Relaxed structures from a DFT study of the reaction O-GaMe2* + MeNH2 → O-GaMe(NHMe)* + CH4 (co-reactant's ligand exchange; following O-H* + GaMe3 → O-GaMe2* + CH4; the grafted Ga is bonded to one O and one OH of the surface) on α-cristobalite SiO2(101) with 4.9 single silanols per nm²

They can include metastable forms, forms that only their symmetry keeps from distorting, and reference structures, such as a clean host or a free molecule. Many lattices were held, and may come from another functional. Learned potentials proposed many of the starting structures, and made any amorphous part.

A slab (2 C, 1 Ga, 21 H, 64 O and 32 Si atoms), relaxed in r2SCAN+rVV10 with the first 40 atoms held:
120
Lattice="12.8567 0 0 -2.0524 12.6918 0 0 0 25" pbc="T T F"
H 7.08 2.814 6
H 3.353 5.987 6
H -0.375 9.16 6
H 8.755 12.333 6
H 1.73 0.184 6.474
H 10.859 3.357 6.474
H 7.132 6.53 6.474
H 3.405 9.703 6.474
O 5.86 1.102 7.332
O 2.133 4.275 7.332
O 11.262 7.448 7.332
O 7.535 10.621 7.332
Si 6.589 2.542 7.355
Si 2.862 5.715 7.355
Si -0.866 8.888 7.355
Si 8.264 12.061 7.355
Si 2.254 0.294 7.843
O 9.266 0.518 7.774
Si 11.383 3.467 7.843
O 5.539 3.691 7.774
Si 7.656 6.64 7.843
O 1.812 6.864 7.774
Si 3.929 9.813 7.843
O 10.942 10.037 7.774
O 0 2.816 7.898
O 9.129 5.989 7.898
O 5.402 9.162 7.898
O 1.675 12.335 7.898
Si 5.232 0.017 8.345
O 2.383 1.84 8.29
Si 1.505 3.19 8.345
O 11.512 5.013 8.29
Si 10.634 6.363 8.345
O 7.785 8.186 8.29
Si 6.907 9.536 8.345
O 4.058 11.358 8.29
O 7.806 2.577 8.414
O 4.078 5.75 8.414
O 0.351 8.923 8.414
O 9.48 12.096 8.414
Si 10.78 11.24 8.846
Si 9.106 1.718 8.856
O 10.409 2.674 8.866
Si 5.377 4.893 8.857
O 6.681 5.847 8.867
Si 1.649 8.066 8.852
O 2.955 9.018 8.868
O -0.772 12.194 8.867
O 5.269 0.65 9.825
O 1.544 3.837 9.822
O 10.635 6.999 9.83
O 6.945 10.156 9.833
O 1.42 7.507 10.349
O 10.577 10.667 10.341
O 8.924 1.139 10.356
O 5.172 4.334 10.36
O 0.09 2.155 11.207
Si 4.614 0.398 11.27
Si 0.869 3.575 11.257
O 9.2 5.35 11.285
Si 9.986 6.767 11.289
O 5.47 8.528 11.289
Si 6.291 9.927 11.285
O 1.799 11.663 11.272
O 3.579 1.598 11.585
O -0.155 4.773 11.599
O 8.986 7.983 11.646
O 5.287 11.156 11.592
Si 9.411 1.353 11.889
Si 5.651 4.524 11.899
Si 1.929 7.686 11.875
Si 11.092 10.874 11.858
O 3.398 7.046 12.04
O 10.889 0.745 12.125
O 7.122 3.901 12.111
O -0.302 10.225 12.068
O -1.625 12.439 12.247
O 9.511 2.919 12.26
O 5.757 6.081 12.318
O 2.059 9.239 12.31
O 5.777 0.436 12.395
Si 12.437 1.12 12.352
O 2.019 3.575 12.397
Si 8.661 4.289 12.395
O 11.173 6.777 12.389
Si 4.922 7.461 12.386
O 7.442 9.931 12.419
Si 1.237 10.635 12.396
Si 3.345 2.712 12.739
Si -0.38 5.896 12.747
O 4.605 3.716 12.841
O 0.896 6.891 12.838
Si 8.792 9.113 12.8
O 10.053 10.128 12.843
Si 5.052 12.265 12.75
O 8.381 0.556 12.852
O -0.188 1.812 13.814
O 8.801 4.923 13.881
O 5.121 8.066 13.882
O 1.388 11.315 13.852
H 5.042 9.019 14.016
H 0.727 1.801 14.131
O 3.011 1.942 14.142
H 3.314 1.024 14.186
H 9.694 5.102 14.204
O -0.702 5.179 14.172
O 4.782 11.496 14.166
H -0.428 4.26 14.276
O 8.697 8.476 14.281
H 3.845 11.478 14.399
H 7.978 7.86 14.455
H 0.818 8.163 15.03
H -1.508 12.134 15.253
Ga 0.507 10.64 15.353
C 1.152 8.87 15.794
H 2.246 8.863 15.784
C -0.742 11.963 16.015
H 1.822 0.221 16.194
H 0.797 8.528 16.767
H -1.231 11.641 16.934

A slab (2 C, 1 Ga, 22 H, 1 N, 64 O and 32 Si atoms), relaxed in r2SCAN+rVV10 with the first 40 atoms held:
122
Lattice="12.8567 0 0 -2.0524 12.6918 0 0 0 25" pbc="T T F"
H 7.08 2.814 6
H 3.353 5.987 6
H -0.375 9.16 6
H 8.755 12.333 6
H 1.73 0.184 6.474
H 10.859 3.357 6.474
H 7.132 6.53 6.474
H 3.405 9.703 6.474
O 5.86 1.102 7.332
O 2.133 4.275 7.332
O 11.262 7.448 7.332
O 7.535 10.621 7.332
Si 6.589 2.542 7.355
Si 2.862 5.715 7.355
Si -0.866 8.888 7.355
Si 8.264 12.061 7.355
Si 2.254 0.295 7.843
O 9.267 0.518 7.774
Si 11.383 3.467 7.843
O 5.539 3.691 7.774
Si 7.656 6.64 7.843
O 1.812 6.864 7.774
Si 3.929 9.813 7.843
O 10.941 10.037 7.774
O 0 2.816 7.898
O 9.129 5.989 7.898
O 5.402 9.162 7.898
O 1.675 12.335 7.898
Si 5.232 0.017 8.345
O 2.383 1.84 8.29
Si 1.505 3.19 8.345
O 11.512 5.013 8.29
Si 10.634 6.363 8.345
O 7.785 8.186 8.29
Si 6.907 9.536 8.345
O 4.058 11.358 8.29
O 7.806 2.577 8.414
O 4.078 5.75 8.414
O 0.351 8.923 8.414
O 9.481 12.096 8.414
Si 9.108 1.72 8.854
O 10.407 2.678 8.867
Si 5.378 4.893 8.856
O 6.681 5.849 8.865
Si 1.651 8.065 8.853
O 2.955 9.02 8.865
Si 10.78 11.236 8.854
O -0.775 12.194 8.865
O 5.226 0.666 9.824
O 1.519 3.839 9.818
O 10.651 7.003 9.825
O 6.937 10.184 9.821
O 1.458 7.481 10.347
O 10.576 10.649 10.344
O 8.936 1.146 10.361
O 5.193 4.339 10.363
O 0.052 2.188 11.242
O 9.172 5.352 11.238
O 5.454 8.517 11.212
Si 6.252 9.925 11.249
O 1.697 11.719 11.242
Si 4.522 0.446 11.261
Si 0.842 3.606 11.258
Si 9.967 6.767 11.26
O 3.55 1.678 11.612
O -0.183 4.82 11.569
O 8.948 7.979 11.583
O 5.224 11.134 11.573
Si 9.401 1.371 11.9
Si 5.637 4.552 11.908
Si 1.912 7.725 11.884
Si 11.062 10.865 11.878
O -0.333 10.242 12.12
O 10.866 0.782 12.203
O 7.11 3.946 12.177
O 3.385 7.113 12.153
O 2.044 9.29 12.233
O -1.683 12.436 12.229
O 9.476 2.935 12.28
O 5.763 6.122 12.29
O 5.726 0.457 12.365
Si 12.433 1.138 12.392
O 1.992 3.649 12.387
Si 8.66 4.323 12.389
O 11.115 6.786 12.4
Si 4.928 7.499 12.37
O 7.393 9.957 12.395
Si 1.207 10.674 12.405
Si -0.406 5.929 12.731
Si 8.726 9.096 12.737
Si 4.994 12.293 12.664
O 8.328 0.562 12.827
Si 3.301 2.777 12.799
O 0.855 6.938 12.827
O 9.991 10.096 12.828
O 4.586 3.776 12.852
O -0.127 1.799 13.85
O 8.913 5.015 13.846
O 5.169 8.247 13.81
O 1.464 11.329 13.827
H 0.805 1.783 14.132
O -0.748 5.19 14.145
O 4.624 11.523 14.106
O 2.947 2.099 14.202
H 9.831 4.982 14.158
H 6.074 8.18 14.15
O 8.369 8.364 14.151
H 4.95 10.61 14.183
H -0.329 4.337 14.312
H 8.736 7.484 14.296
H 6.218 1.716 14.522
H 3.635 1.501 14.73
Ga 2.731 11.58 15.116
N 4.681 0.732 15.581
C 5.905 1.554 15.556
H 3.216 9.169 15.712
H 5.701 2.543 15.978
H 6.749 1.115 16.102
C 3.044 10.073 16.302
H 4.295 0.781 16.522
H 2.168 9.903 16.932
H 3.907 10.241 16.95

A slab (2 C, 1 Ga, 22 H, 1 N, 64 O and 32 Si atoms), relaxed in r2SCAN+rVV10 with the first 40 atoms held:
122
Lattice="12.8567 0 0 -2.0524 12.6918 0 0 0 25" pbc="T T F"
H 7.08 2.814 6
H 3.353 5.987 6
H -0.375 9.16 6
H 8.755 12.333 6
H 1.73 0.184 6.474
H 10.859 3.357 6.474
H 7.132 6.53 6.474
H 3.405 9.703 6.474
O 5.86 1.102 7.332
O 2.133 4.275 7.332
O 11.262 7.448 7.332
O 7.535 10.621 7.332
Si 6.589 2.542 7.355
Si 2.862 5.715 7.355
Si -0.866 8.888 7.355
Si 8.264 12.061 7.355
Si 2.254 0.295 7.843
O 9.267 0.518 7.774
Si 11.383 3.467 7.843
O 5.539 3.691 7.774
Si 7.656 6.64 7.843
O 1.812 6.864 7.774
Si 3.929 9.813 7.843
O 10.941 10.037 7.774
O 0 2.816 7.898
O 9.129 5.989 7.898
O 5.402 9.162 7.898
O 1.675 12.335 7.898
Si 5.232 0.017 8.345
O 2.383 1.84 8.29
Si 1.505 3.19 8.345
O 11.512 5.013 8.29
Si 10.634 6.363 8.345
O 7.785 8.186 8.29
Si 6.907 9.536 8.345
O 4.058 11.358 8.29
O 7.806 2.577 8.414
O 4.078 5.75 8.414
O 0.351 8.923 8.414
O 9.481 12.096 8.414
Si 1.645 8.065 8.847
Si 9.105 1.719 8.855
O 10.409 2.672 8.867
Si 5.377 4.897 8.865
O 6.686 5.842 8.864
O 2.955 9.014 8.868
Si 10.783 11.239 8.853
O -0.774 12.197 8.863
O 5.265 0.64 9.835
O 1.537 3.832 9.823
O 10.636 6.994 9.83
O 6.978 10.148 9.831
O 1.378 7.486 10.328
O 8.905 1.144 10.357
O 5.169 4.397 10.391
O 10.605 10.67 10.352
O 0.056 2.155 11.199
O 5.51 8.439 11.205
O 1.738 11.652 11.228
Si 4.58 0.368 11.266
Si 0.848 3.568 11.251
O 9.199 5.322 11.265
Si 9.974 6.748 11.279
Si 6.294 9.852 11.254
O 5.257 11.074 11.523
O 3.586 1.591 11.606
O -0.175 4.769 11.586
O 8.96 7.954 11.631
Si 1.889 7.672 11.849
Si 9.372 1.342 11.896
Si 5.61 4.586 11.945
Si 11.077 10.884 11.889
O 3.358 7.031 11.992
O 10.853 0.759 12.144
O 7.085 3.97 12.163
O -0.318 10.261 12.153
O 9.427 2.898 12.309
O 2.033 9.226 12.262
O -1.665 12.455 12.263
O 5.75 0.35 12.403
Si 12.404 1.135 12.359
O 1.997 3.561 12.391
Si 8.638 4.307 12.408
O 5.692 6.126 12.439
O 11.146 6.759 12.393
Si 4.852 7.518 12.386
O 7.408 9.891 12.425
Si 1.237 10.634 12.406
Si 3.325 2.71 12.75
Si -0.401 5.883 12.743
Si 5.034 12.183 12.663
O 8.339 0.489 12.826
O 0.87 6.88 12.829
Si 8.774 9.082 12.791
O 10.001 10.132 12.825
O 4.572 3.732 12.855
O 4.916 8.399 13.736
O -0.222 1.856 13.808
O 1.554 11.316 13.822
O 8.839 4.989 13.871
H 5.066 10.373 13.975
H 0.685 1.815 14.145
O 4.735 11.298 14.052
H 3.274 1.036 14.232
O 2.987 1.956 14.158
H -0.46 4.219 14.238
O -0.721 5.145 14.159
H 9.749 5.086 14.184
H 8.267 7.552 14.333
O 8.688 8.415 14.26
H 4.11 8.636 14.382
H 1.233 8.665 14.804
Ga 2.886 11.126 15.085
N 3.158 9.27 15.429
H 2.163 7.398 15.595
C 1.932 8.467 15.617
H 5.275 0.86 15.728
H 3.735 9.167 16.261
C 3 12.641 16.29
H 1.418 8.687 16.56
H 4.109 0.099 16.82
H 3.792 12.495 17.026

A slab (2 C, 1 Ga, 22 H, 1 N, 64 O and 32 Si atoms), relaxed in r2SCAN+rVV10 with the first 40 atoms held:
122
Lattice="12.8567 0 0 -2.0524 12.6918 0 0 0 25" pbc="T T F"
H 7.08 2.814 6
H 3.353 5.987 6
H -0.375 9.16 6
H 8.755 12.333 6
H 1.73 0.184 6.474
H 10.859 3.357 6.474
H 7.132 6.53 6.474
H 3.405 9.703 6.474
O 5.86 1.102 7.332
O 2.133 4.275 7.332
O 11.262 7.448 7.332
O 7.535 10.621 7.332
Si 6.589 2.542 7.355
Si 2.862 5.715 7.355
Si -0.866 8.888 7.355
Si 8.264 12.061 7.355
Si 2.254 0.295 7.843
O 9.267 0.518 7.774
Si 11.383 3.467 7.843
O 5.539 3.691 7.774
Si 7.656 6.64 7.843
O 1.812 6.864 7.774
Si 3.929 9.813 7.843
O 10.941 10.037 7.774
O 0 2.816 7.898
O 9.129 5.989 7.898
O 5.402 9.162 7.898
O 1.675 12.335 7.898
Si 5.232 0.017 8.345
O 2.383 1.84 8.29
Si 1.505 3.19 8.345
O 11.512 5.013 8.29
Si 10.634 6.363 8.345
O 7.785 8.186 8.29
Si 6.907 9.536 8.345
O 4.058 11.358 8.29
O 7.806 2.577 8.414
O 4.078 5.75 8.414
O 0.351 8.923 8.414
O 9.481 12.096 8.414
Si 9.105 1.719 8.854
O 10.408 2.674 8.866
Si 5.377 4.891 8.855
O 6.681 5.847 8.866
Si 1.652 8.068 8.858
O 2.958 9.018 8.865
Si 10.779 11.238 8.854
O -0.774 12.193 8.865
O 5.266 0.656 9.822
O 1.524 3.829 9.824
O 10.652 6.998 9.827
O 6.932 10.18 9.821
O 8.906 1.15 10.357
O 5.175 4.323 10.357
O 1.459 7.528 10.371
O 10.565 10.671 10.352
Si 4.56 0.396 11.246
O 0.04 2.173 11.228
O 9.177 5.336 11.235
O 5.466 8.497 11.21
Si 6.246 9.918 11.249
O 1.726 11.673 11.197
Si 0.839 3.584 11.259
Si 9.968 6.753 11.262
O 3.547 1.617 11.55
O -0.168 4.805 11.584
O 8.95 7.964 11.587
O 5.213 11.12 11.572
Si 9.362 1.357 11.899
Si 5.622 4.524 11.902
Si 1.9 7.749 11.917
Si 11.042 10.877 11.889
O -0.344 10.271 12.114
O 10.835 0.76 12.159
O 7.101 3.935 12.158
O 3.377 7.15 12.181
O 9.462 2.92 12.292
O 5.722 6.089 12.293
O 2.003 9.302 12.344
O -1.707 12.444 12.272
O 5.72 0.423 12.384
Si 12.385 1.139 12.378
O 1.993 3.59 12.393
Si 8.649 4.312 12.385
O 11.121 6.771 12.398
Si 4.935 7.493 12.378
O 7.396 9.95 12.386
Si 1.189 10.71 12.409
Si 3.309 2.705 12.728
Si -0.406 5.913 12.745
Si 8.719 9.085 12.738
Si 4.986 12.246 12.71
O 8.307 0.546 12.83
O 4.574 3.714 12.835
O 0.852 6.927 12.843
O 9.986 10.084 12.832
O -0.231 1.846 13.83
O 8.884 5.019 13.838
O 5.213 8.225 13.813
O 1.426 11.501 13.779
H 3.204 0.974 14.128
O 2.972 1.917 14.113
H 6.13 8.18 14.128
O 8.354 8.351 14.148
O 4.661 11.466 14.128
H 0.678 1.796 14.164
H 9.79 4.973 14.178
O -0.744 5.165 14.152
H 4.904 10.525 14.169
H -0.415 4.265 14.265
H 8.711 7.466 14.293
H 2.522 8.84 14.944
Ga 2.588 11.289 15.213
N 2.759 9.536 15.636
H 5.24 1.003 15.721
C 4.822 0.181 16.305
H 4.512 8.585 16.403
H 3.854 0.499 16.697
C 3.554 9.012 16.731
H 3.436 12.677 17.148
H 3.017 8.233 17.286
H 3.779 9.811 17.445

A slab (2 C, 1 Ga, 22 H, 1 N, 64 O and 32 Si atoms), relaxed in r2SCAN+rVV10 with the first 40 atoms held:
122
Lattice="12.8567 0 0 -2.0524 12.6918 0 0 0 25" pbc="T T F"
H 7.08 2.814 6
H 3.353 5.987 6
H -0.375 9.16 6
H 8.755 12.333 6
H 1.73 0.184 6.474
H 10.859 3.357 6.474
H 7.132 6.53 6.474
H 3.405 9.703 6.474
O 5.86 1.102 7.332
O 2.133 4.275 7.332
O 11.262 7.448 7.332
O 7.535 10.621 7.332
Si 6.589 2.542 7.355
Si 2.862 5.715 7.355
Si -0.866 8.888 7.355
Si 8.264 12.061 7.355
Si 2.254 0.294 7.843
O 9.266 0.518 7.774
Si 11.383 3.467 7.843
O 5.539 3.691 7.774
Si 7.656 6.64 7.843
O 1.812 6.864 7.774
Si 3.929 9.813 7.843
O 10.942 10.037 7.774
O 0 2.816 7.898
O 9.129 5.989 7.898
O 5.402 9.162 7.898
O 1.675 12.335 7.898
Si 5.232 0.017 8.345
O 2.383 1.84 8.29
Si 1.505 3.19 8.345
O 11.512 5.013 8.29
Si 10.634 6.363 8.345
O 7.785 8.186 8.29
Si 6.907 9.536 8.345
O 4.058 11.358 8.29
O 7.806 2.577 8.414
O 4.078 5.75 8.414
O 0.351 8.923 8.414
O 9.48 12.096 8.414
Si 9.108 1.719 8.854
O 10.407 2.677 8.867
Si 5.378 4.893 8.857
O 6.681 5.849 8.865
Si 1.651 8.065 8.853
O 2.955 9.02 8.865
Si 10.78 11.237 8.853
O -0.776 12.195 8.866
O 5.227 0.669 9.823
O 1.518 3.841 9.817
O 10.647 7.003 9.826
O 6.937 10.187 9.82
O 1.461 7.483 10.348
O 10.578 10.646 10.342
O 8.937 1.139 10.358
O 5.195 4.338 10.364
O 0.042 2.206 11.249
O 5.456 8.523 11.214
Si 6.251 9.932 11.248
O 1.693 11.728 11.24
Si 4.521 0.453 11.259
Si 0.84 3.618 11.259
O 9.167 5.366 11.254
Si 9.966 6.777 11.265
O 3.551 1.687 11.61
O -0.176 4.841 11.568
O 8.953 7.996 11.587
O 5.222 11.14 11.571
Si 9.402 1.37 11.896
Si 5.639 4.553 11.909
Si 1.917 7.734 11.883
Si 11.066 10.874 11.873
O -0.331 10.247 12.122
O 10.867 0.78 12.203
O 7.111 3.946 12.182
O 3.388 7.119 12.156
O 2.05 9.3 12.225
O -1.675 12.447 12.206
O 9.479 2.936 12.262
O 5.765 6.124 12.285
O 5.724 0.462 12.364
Si 12.433 1.142 12.391
O 1.991 3.658 12.387
Si 8.661 4.322 12.394
O 11.117 6.8 12.403
Si 4.933 7.502 12.37
O 7.392 9.97 12.394
Si 1.209 10.68 12.403
Si -0.403 5.946 12.732
Si 8.728 9.117 12.738
Si 4.993 12.298 12.663
O 8.327 0.567 12.825
Si 3.3 2.784 12.798
O 0.858 6.955 12.832
O 9.993 10.116 12.829
O 4.585 3.783 12.854
O 5.176 8.245 13.812
O 1.466 11.334 13.826
O -0.126 1.785 13.855
O 8.919 4.986 13.861
H 0.808 1.774 14.132
O -0.747 5.209 14.146
H 6.083 8.179 14.149
O 4.622 11.53 14.106
O 2.944 2.104 14.2
H 9.84 4.962 14.164
O 8.366 8.397 14.156
H 4.951 10.618 14.186
H -0.298 4.376 14.335
H 8.79 7.553 14.35
H 6.207 1.728 14.503
H 3.632 1.507 14.727
Ga 2.732 11.588 15.118
C 5.902 1.57 15.54
N 4.683 0.74 15.579
H 3.305 9.195 15.711
H 5.693 2.56 15.958
H 6.752 1.141 16.084
C 3.039 10.077 16.301
H 4.305 0.79 16.522
H 2.127 9.845 16.856
H 3.84 10.275 17.017

A slab (2 C, 1 Ga, 22 H, 1 N, 64 O and 32 Si atoms), relaxed in r2SCAN+rVV10 with the first 40 atoms held:
122
Lattice="12.8567 0 0 -2.0524 12.6918 0 0 0 25" pbc="T T F"
H 7.08 2.814 6
H 3.353 5.987 6
H -0.375 9.16 6
H 8.755 12.333 6
H 1.73 0.184 6.474
H 10.859 3.357 6.474
H 7.132 6.53 6.474
H 3.405 9.703 6.474
O 5.86 1.102 7.332
O 2.133 4.275 7.332
O 11.262 7.448 7.332
O 7.535 10.621 7.332
Si 6.589 2.542 7.355
Si 2.862 5.715 7.355
Si -0.866 8.888 7.355
Si 8.264 12.061 7.355
Si 2.254 0.294 7.843
O 9.266 0.518 7.774
Si 11.383 3.467 7.843
O 5.539 3.691 7.774
Si 7.656 6.64 7.843
O 1.812 6.864 7.774
Si 3.929 9.813 7.843
O 10.942 10.037 7.774
O 0 2.816 7.898
O 9.129 5.989 7.898
O 5.402 9.162 7.898
O 1.675 12.335 7.898
Si 5.232 0.017 8.345
O 2.383 1.84 8.29
Si 1.505 3.19 8.345
O 11.512 5.013 8.29
Si 10.634 6.363 8.345
O 7.785 8.186 8.29
Si 6.907 9.536 8.345
O 4.058 11.358 8.29
O 7.806 2.577 8.414
O 4.078 5.75 8.414
O 0.351 8.923 8.414
O 9.48 12.096 8.414
Si 9.1 1.721 8.845
Si 5.379 4.894 8.849
O 10.411 2.667 8.869
O 6.683 5.848 8.865
Si 1.651 8.065 8.851
O 2.955 9.018 8.867
Si 10.778 11.24 8.857
O -0.773 12.191 8.868
O 5.245 0.628 9.842
O 1.554 3.803 9.839
O 10.689 6.989 9.832
O 6.948 10.178 9.822
O 8.833 1.167 10.335
O 5.193 4.321 10.346
O 1.456 7.47 10.341
O 10.558 10.697 10.365
O 9.274 5.248 11.196
O 5.528 8.47 11.212
Si 4.631 0.37 11.316
O 0.159 2.079 11.251
Si 0.931 3.505 11.292
Si 10.034 6.677 11.266
Si 6.3 9.893 11.267
O 1.778 11.656 11.304
O -0.127 4.684 11.641
O 8.998 7.856 11.632
O 5.273 11.08 11.632
O 3.632 1.584 11.692
Si 9.403 1.306 11.837
O 10.872 0.644 11.886
Si 5.711 4.514 11.867
Si 1.975 7.669 11.862
Si 11.071 10.819 11.898
O -0.309 10.201 12.041
O 7.181 3.869 12.06
O 3.45 7.045 12.063
Si 12.367 1.054 12.33
O 9.574 2.857 12.295
Si 8.721 4.232 12.337
O 5.853 6.077 12.262
Si 4.987 7.438 12.346
O 2.066 9.219 12.27
O 5.82 0.367 12.415
O 2.071 3.53 12.433
O 11.186 6.651 12.407
O 7.474 9.882 12.378
Si 1.222 10.599 12.411
O -1.706 12.364 12.405
Si -0.311 5.849 12.747
O 8.407 0.531 12.836
Si 3.433 2.726 12.832
O 4.677 3.759 12.838
O 0.952 6.847 12.823
Si 8.772 9 12.759
O 10.055 9.981 12.844
Si 5.094 12.21 12.784
O 12.415 1.722 13.814
O 8.89 4.959 13.795
O 5.127 8.138 13.812
H 12.161 2.648 13.901
O 1.407 11.174 13.877
H 9.753 4.869 14.217
O -0.564 5.137 14.204
H 8.65 7.342 14.243
H 6.026 8.217 14.161
O 8.431 8.281 14.181
O 4.982 11.52 14.246
O 3.327 2.119 14.319
H 4.62 10.627 14.269
H 2.527 1.59 14.615
H 0.165 5.166 14.83
H -1.051 12.649 14.762
N 1.691 0.28 15.429
Ga 1.269 12.13 15.39
H 3.624 12.425 16.159
H 0.419 1.666 16.377
C 1.079 0.832 16.633
C 2.71 12.107 16.662
H 2.859 11.087 17.024
H 0.489 0.097 17.192
H 1.856 1.214 17.301
H 4.559 0.068 17.511
